DFT results

[r²SCAN] Ba2ZnSi2O7 [C2/c]: u_rms(Si) along a at 298 K = 0.074 Å, rms displacement u_rms of Si along [010] at T = 298 K = 0.075 Å, rms displacement of Si along c at 298 K = 0.072 Å, u_rms(O) along a at 298 K = 0.099 Å, rms displacement u_rms of O along [010] at T = 298 K = 0.091 Å, rms displacement of O along c at 298 K = 0.097 Å
[r²SCAN] Tm6ReO12 [R-3]: rms displacement of Tm along c at 298 K = 0.065 Å, square root of the mean-square displacement (MSD) of Tm along an axis normal to c at 298 K = 0.068 Å, rms displacement of Re along c at 298 K = 0.055 Å, square root of the mean-square displacement (MSD) of Re along an axis normal to c at 298 K = 0.055 Å, rms displacement of O along c at 298 K = 0.075 Å, square root of the mean-square displacement (MSD) of O along an axis normal to c at 298 K = 0.084 Å
[r²SCAN] ThCr2Si2-type BaRh2As2: rms displacement of Ba along c at 298 K = 0.110 Å, square root of the mean-square displacement (MSD) of Ba along an axis normal to c at 298 K = 0.103 Å, rms displacement of Rh along c at 298 K = 0.101 Å, square root of the mean-square displacement (MSD) of Rh along an axis normal to c at 298 K = 0.071 Å, rms displacement of As along c at 298 K = 0.092 Å, square root of the mean-square displacement (MSD) of As along an axis normal to c at 298 K = 0.083 Å
[r²SCAN] Na2TiO3 [C2/c]: u_rms(O) along a at 298 K = 0.082 Å, rms displacement u_rms of O along [010] at T = 298 K = 0.100 Å, rms displacement of O along c at 298 K = 0.086 Å
[r²SCAN+rVV10] VSe3 [P2_1/m]: u_rms(V) along a at 298 K = 0.097 Å, rms displacement u_rms of V along [010] at T = 298 K = 0.092 Å, rms displacement of V along c at 298 K = 0.101 Å, u_rms(Se) along a at 298 K = 0.116 Å, rms displacement u_rms of Se along [010] at T = 298 K = 0.102 Å, rms displacement of Se along c at 298 K = 0.116 Å
[r²SCAN+rVV10] Cs2GaSb2 [Pnma]: u_rms(Cs) along a at 298 K = 0.196 Å, rms displacement u_rms of Cs along [010] at T = 298 K = 0.173 Å, rms displacement of Cs along c at 298 K = 0.175 Å, u_rms(Ga) along a at 298 K = 0.142 Å, rms displacement u_rms of Ga along [010] at T = 298 K = 0.154 Å, rms displacement of Ga along c at 298 K = 0.113 Å
[r²SCAN] BaSi4O9 [P-6c2]: rms displacement of Ba along c at 298 K = 0.110 Å, square root of the mean-square displacement (MSD) of Ba along an axis normal to c at 298 K = 0.083 Å, rms displacement of Si along c at 298 K = 0.059 Å, square root of the mean-square displacement (MSD) of Si along an axis normal to c at 298 K = 0.058 Å, rms displacement of O along c at 298 K = 0.090 Å, square root of the mean-square displacement (MSD) of O along an axis normal to c at 298 K = 0.079 Å
[r²SCAN] Ca3MoN4 [Pmn2_1]: u_rms(N) along a at 298 K = 0.088 Å, rms displacement u_rms of N along [010] at T = 298 K = 0.087 Å, rms displacement of N along c at 298 K = 0.097 Å
[r²SCAN+U] Cu2ScCrO4 [P-3m1]: rms displacement of Cu along c at 298 K = 0.062 Å, square root of the mean-square displacement (MSD) of Cu along an axis normal to c at 298 K = 0.129 Å, rms displacement of Sc along c at 298 K = 0.098 Å, square root of the mean-square displacement (MSD) of Sc along an axis normal to c at 298 K = 0.060 Å, rms displacement of Cr along c at 298 K = 0.064 Å, square root of the mean-square displacement (MSD) of Cr along an axis normal to c at 298 K = 0.059 Å
[r²SCAN] BaZn(BO3)F [P-6]: rms displacement of O along c at 298 K = 0.144 Å, square root of the mean-square displacement (MSD) of O along an axis normal to c at 298 K = 0.084 Å, rms displacement of F along c at 298 K = 0.093 Å, square root of the mean-square displacement (MSD) of F along an axis normal to c at 298 K = 0.184 Å
[r²SCAN+rVV10] Ba2OI2 [Ibam]: u_rms(Ba) along a at 298 K = 0.147 Å, rms displacement u_rms of Ba along [010] at T = 298 K = 0.133 Å, rms displacement of Ba along c at 298 K = 0.113 Å, u_rms(O) along a at 298 K = 0.135 Å, rms displacement u_rms of O along [010] at T = 298 K = 0.135 Å, rms displacement of O along c at 298 K = 0.109 Å
[r²SCAN] SrBe2N2 [I4/mcm]: rms displacement of Sr along c at 298 K = 0.078 Å, square root of the mean-square displacement (MSD) of Sr along an axis normal to c at 298 K = 0.076 Å, rms displacement of Be along c at 298 K = 0.089 Å, square root of the mean-square displacement (MSD) of Be along an axis normal to c at 298 K = 0.066 Å, rms displacement of N along c at 298 K = 0.109 Å, square root of the mean-square displacement (MSD) of N along an axis normal to c at 298 K = 0.062 Å
[r²SCAN] CaTi(SO4)3 [R3c]: rms displacement of Ca along c at 298 K = 0.104 Å, square root of the mean-square displacement (MSD) of Ca along an axis normal to c at 298 K = 0.100 Å, rms displacement of Ti along c at 298 K = 0.074 Å, square root of the mean-square displacement (MSD) of Ti along an axis normal to c at 298 K = 0.077 Å, rms displacement of S along c at 298 K = 0.087 Å, square root of the mean-square displacement (MSD) of S along an axis normal to c at 298 K = 0.089 Å
[r²SCAN] V3CP [Cmcm]: u_rms(P) along a at 298 K = 0.054 Å, rms displacement u_rms of P along [010] at T = 298 K = 0.068 Å, rms displacement of P along c at 298 K = 0.061 Å
[r²SCAN+rVV10] Ga2Se2S [I4_1md]: rms displacement of Ga along c at 298 K = 0.120 Å, square root of the mean-square displacement (MSD) of Ga along an axis normal to c at 298 K = 0.121 Å, rms displacement of Se along c at 298 K = 0.117 Å, square root of the mean-square displacement (MSD) of Se along an axis normal to c at 298 K = 0.120 Å, rms displacement of S along c at 298 K = 0.128 Å, square root of the mean-square displacement (MSD) of S along an axis normal to c at 298 K = 0.195 Å
[r²SCAN+U] AgCrF4 [P21/c]: u_rms(Ag) along a at 298 K = 0.319 Å, rms displacement u_rms of Ag along [010] at T = 298 K = 0.287 Å, rms displacement of Ag along c at 298 K = 0.209 Å, u_rms(Cr) along a at 298 K = 0.098 Å, rms displacement u_rms of Cr along [010] at T = 298 K = 0.077 Å, rms displacement of Cr along c at 298 K = 0.076 Å
[r²SCAN] ZnAlPS [R3m]: rms displacement of S along c at 298 K = 0.081 Å, square root of the mean-square displacement (MSD) of S along an axis normal to c at 298 K = 0.089 Å
[r²SCAN] ilmenite-type LiNbO3: rms displacement of Li along c at 298 K = 0.139 Å, square root of the mean-square displacement (MSD) of Li along an axis normal to c at 298 K = 0.156 Å, rms displacement of Nb along c at 298 K = 0.079 Å, square root of the mean-square displacement (MSD) of Nb along an axis normal to c at 298 K = 0.072 Å, rms displacement of O along c at 298 K = 0.091 Å, square root of the mean-square displacement (MSD) of O along an axis normal to c at 298 K = 0.086 Å
[r²SCAN] shandite Co3InSnS2: rms displacement of Co along c at 298 K = 0.079 Å, square root of the mean-square displacement (MSD) of Co along an axis normal to c at 298 K = 0.068 Å, rms displacement of In along c at 298 K = 0.066 Å, square root of the mean-square displacement (MSD) of In along an axis normal to c at 298 K = 0.095 Å, rms displacement of Sn along c at 298 K = 0.140 Å, square root of the mean-square displacement (MSD) of Sn along an axis normal to c at 298 K = 0.063 Å
[r²SCAN] Zr2Ni2Sn [P4_2/mnm]: rms displacement of Zr along c at 298 K = 0.070 Å, square root of the mean-square displacement (MSD) of Zr along an axis normal to c at 298 K = 0.072 Å, rms displacement of Ni along c at 298 K = 0.087 Å, square root of the mean-square displacement (MSD) of Ni along an axis normal to c at 298 K = 0.075 Å, rms displacement of Sn along c at 298 K = 0.081 Å, square root of the mean-square displacement (MSD) of Sn along an axis normal to c at 298 K = 0.070 Å
[r²SCAN] NaLiS [P4/nmm]: rms displacement of Na along c at 298 K = 0.123 Å, square root of the mean-square displacement (MSD) of Na along an axis normal to c at 298 K = 0.141 Å, rms displacement of Li along c at 298 K = 0.122 Å, square root of the mean-square displacement (MSD) of Li along an axis normal to c at 298 K = 0.116 Å, rms displacement of S along c at 298 K = 0.100 Å, square root of the mean-square displacement (MSD) of S along an axis normal to c at 298 K = 0.098 Å
[r²SCAN] Rb2(NH3)2C2 [C2/m]: u_rms(N) along a at 298 K = 0.184 Å, rms displacement u_rms of N along [010] at T = 298 K = 0.178 Å, rms displacement of N along c at 298 K = 0.175 Å, u_rms(H) along a at 298 K = 0.217 Å, rms displacement u_rms of H along [010] at T = 298 K = 0.203 Å, rms displacement of H along c at 298 K = 0.210 Å
[r²SCAN+rVV10] ScSbSe3 [P21/m]: u_rms(Sc) along a at 298 K = 0.096 Å, rms displacement u_rms of Sc along [010] at T = 298 K = 0.091 Å, rms displacement of Sc along c at 298 K = 0.110 Å, u_rms(Sb) along a at 298 K = 0.102 Å, rms displacement u_rms of Sb along [010] at T = 298 K = 0.098 Å, rms displacement of Sb along c at 298 K = 0.120 Å
[r²SCAN] Ca4Bi6O13 [Amm2]: u_rms(O) along a at 298 K = 0.124 Å, rms displacement u_rms of O along [010] at T = 298 K = 0.116 Å, rms displacement of O along c at 298 K = 0.101 Å